DFT results

formula  system  theory  remark  excess specific resistance relative to the clean boundary [fΩ m²]  specific resistance [fΩ m²]  mean electron reflection probability [%]  Landauer conductance per unit area [×10¹⁵ S/m²]
Σ5 (210)[001] symmetric tilt GB in CsCl-type NiAl with W on Al sites  2.73 solutes per nm² of boundary  PBEsol + Landauer transport  the same calculation in r2SCAN missed its lab check on pure metals' clean boundaries; may not be converged  0.434  1.22  55.4  0.4554
Sn substituting for Si at the (131) twin boundary in C54 TiSi$_2$  1.37 nm⁻² solute, setting a < b < c  PBEsol + Landauer transport  the same calculation in r2SCAN missed its lab check on pure metals' clean boundaries; may not be converged  -0.19  1.73  51.8  0.3003
Ni at the Σ5 (310)[001] symmetric tilt grain boundary in fcc Al  interstitial, 3.96 solute atoms per nm²  r2SCAN + Landauer transport  this method missed its lab check on pure metals' clean boundaries; may not be converged  0.096  0.442  38.8  0.8789
H at the Σ3 (111)[1-10] STGB of W (bcc)  interstitially segregated, 1.44 solute atoms per square nanometre  PBEsol + spin-orbit coupling + Landauer transport  the same calculation in r2SCAN missed its lab check on pure metals' clean boundaries; may not be converged  0.020  1.47  53.8  0.3660
Cu substituting for Si at the Σ3 (112)[1-10] symmetric tilt grain boundary in fluorite CoSi2  2.89 solute atoms per nm²  PBEsol + Landauer transport  the same calculation in r2SCAN missed its lab check on pure metals' clean boundaries; may not be converged  0.020  1.62  57.0  0.3517
(21-31) twin boundary in hcp ruthenium containing silicon impurities  solute in place of Ru, solute density per area 3.21 nm⁻²  PBEsol + Landauer transport  the same calculation in r2SCAN missed its lab check on pure metals' clean boundaries; the solute changed the boundary's structure; may not be converged  0.217  0.984  59.7  0.6066
fcc Cu Σ27 (115)[1-10] STGB with Mg  solute in place of Cu, solute density per area 1.0 nm⁻²  LAK + Landauer transport  the same calculation in r2SCAN missed its lab check on pure metals' clean boundaries; may depend on the cell's size; may not be converged; the boundary changed form in its last relaxation  0.007  0.132  12.9  0.9814
Ta at the Σ = 9 (114)[1-10] symmetric tilt grain boundary in fcc Ir  solute in place of Ir, solute density per area 3.19 nm⁻²  PBEsol + Landauer transport  the same calculation in r2SCAN missed its lab check on pure metals' clean boundaries; a lower structure may exist; may not be converged  0.162  0.705  59.3  0.8409
Sn replacing Ni at a (011) twin boundary in NiSi (MnP-type)  3.01 solutes per nm² of boundary  LAK + Landauer transport  the same calculation in r2SCAN missed its lab check on pure metals' clean boundaries; the solute changed the boundary's structure; may not be converged  0.41  2.30  56.3  0.2447
Zn at the Σ19 (116)[1-10] symmetric tilt grain boundary in bcc Mo  substituting for Mo, 3.27 solute atoms per nm²  PBEsol + Landauer transport  the same calculation in r2SCAN missed its lab check on pure metals' clean boundaries; the solute changed the boundary's structure; may not be converged; the boundary changed form in its last relaxation  -0.060  0.759  49.2  0.6478
Ag at the Σ11 (113)[1-10] STGB in fcc Rh  solute in place of Rh, solute density per area 2.78 nm⁻²  r2SCAN + Landauer transport  this method missed its lab check on pure metals' clean boundaries; may not be converged  0.126  0.320  43.1  1.346